DFT results

[transition-state theory on optB88-vdW//r2SCAN+rVV10 (no better than guessing on published processes)] clean Ru(0001) vs. a-Si3N4 bearing 4.3 NH2/nm² and 4.3 NH/nm², initial uptake of bis(ethylcyclopentadienyl)ruthenium after the inhibitor 3-hexyne (100 Pa; a layer with a one-molecule gap in each cell wherever it stays), precursor pressure of 10 Pa (remark: r2SCAN+rVV10 missed its lab check on sticking probabilities; first steps on ideal surfaces, not a film's selectivity; one patch of a glass that a learned potential made; the slab has a lower form; this approach missed its lab check on selectivity; uptake on Ru(0001) is rough; uptake on Si3N4 is rough): log10 of the uptake rate ratio of Ru(0001) to Si3N4 at 150 °C = 14.8, log10 of the uptake rate ratio of Ru(0001) to Si3N4 at 250 °C = 12.0, log10 of the uptake rate ratio of Ru(0001) to Si3N4 at 350 °C = 10.0